Computed values

amorphous InGaZnO4, Zn atom (bonded to 5 O; 2.72 Å from the defect) at interstitial H (charge -1; as H on metal; nearest metals Zn at 1.6 Å, Zn at 1.8 Å, Ga at 2.6 Å, Zn at 2.7 Å and In at 3.2 Å) by HSE06 on r2SCAN geometries (remark: such values missed their lab check; a learned potential made the glass; usually not the lowest form at this charge; the sign means little, as η is near 1) → quadrupole coupling C_Q of ⁶⁷Zn 18.4 MHz
transition state of the gas-phase protolysis MoO2Cl2 + (CH3)3CNH2 → MoO2((CH3)3CNH)Cl + HCl, reaction path with spin multiplicity 1 by ωB97X-D3(BJ) → H-Cl distance (forming bond) 1.45 Å, H-Cl Mayer bond order (forming bond) 0.68
amorphous indium gallium zinc oxide with an atomic ratio of In:Ga:Zn = 1:3:6, Zn atom (bonded to 3 O; to 4 O without the defect; 2.29 Å from the defect) at an O vacancy holding two H (charge +2; as one H on metal and a hydroxyl; the missing O was bonded to 1 Ga and 3 Zn; nearest metals Ga at 1.8 Å, Zn at 2.1 Å, Zn at 2.3 Å, Zn at 2.8 Å and Zn at 3.3 Å) by DFT (r2SCAN) (remark: such values missed their lab check; a learned potential made the glass; the structure isn't a minimum in HSE06) → quadrupole coupling C_Q of ⁶⁷Zn 53.5 MHz, field-gradient asymmetry η 0.26
fluorite CaF2, La_Ca defect, lowest-energy configuration for each charge state by DD-r2SCAN (remark: not checked against measurements) → isotropic principal value of the elastic dipole (positive if it expands the crystal) (charge +1, Fermi level at the valence band top) 6.2 eV